First-principles data

| Crystal | Space group | Case | Method | Remark | Result |
|---|---|---|---|---|---|
| monoclinic SnCd4SiO8 | #10 | - | LAK | doubtful: it includes the strain energy of another functional's geometry | formation energy -1.78 eV per atom |
| SnPt2SSe5 | P3m1 | +1% biaxial strain in the (0001) plane | r2SCAN+D3(BJ) | - | volume 22.4 Å³ per atom |